Computed values

r2SCAN+rVV10 predicts that La$_{2}$CaSe$_{4}$ [P4/mmm, #123] has a mass per unit volume of 4.86 g/cm^3, a decomposition energy ΔE$_{d}$ (compound minus competing phases) of 236 meV/atom and a cohesive energy of 5.17 eV/atom.

r²SCAN predicts that Pt$_{2}$NiV [I4/mmm, #139] has a net spin moment of 0.0 μB/atom.

r²SCAN gives Ta$_{2}$Li$_{4}$O$_{7}$ [I4/mmm, #139] a calculated VBM–CBM gap of 2.2 eV.

r²SCAN predicts that PbNiY [Pnma, #62] has a net spin moment of 0.0 μB/atom.

r2SCAN+U gives Fr3NiCl5 [P21/m] a calculated VBM–CBM gap of 3.2 eV.

r2SCAN+rVV10 fit to orders predicts that CsNiBr3 [P63/mmc] has a Weiss temperature θ from a fit to spin-configuration energies of -40 K. Experimentally, it has a Curie-Weiss temperature of -95 K.

r²SCAN predicts that AgMg2InTe4 [I-4] has an electronic contribution to the dielectric constant from r2SCAN of 6.54.

r²SCAN predicts that antiperovskite Sr3SbN [Pm-3m] has a mass per unit volume of 4.75 g/cm^3 and a cohesive energy of 3.68 eV/atom.

HSEsol predicts that Cs4Be2TeS3 [Pmc21] has a calculated minimum direct energy gap of 3.17 eV, a calculated band-gap energy (incl. SOC) of 3.08 eV, a mass per unit volume of 4.11 g/cm^3 and a decomposition energy ΔE$_{d}$ (compound minus competing phases) of 54 meV/atom.

GGA-PBE gives Ni$_{3}$CrSi$_{4}$ [R3, #146] a mass per unit volume of 6.09 g/cm^3, a decomposition energy ΔE$_{d}$ (compound minus competing phases) of 41 meV/atom, a cohesive energy of 5.01 eV/atom and an electronic DOS g(E$_{F}$) of 0.29 per eV per atom.

r²SCAN predicts that Sc4Ru7Ge2As4 [Fmm2] has a net spin moment of 0.0 μB/atom.

r2SCAN+U predicts that BaLuFe4O7 [P1] has a volume per atom of 14 Å³/atom.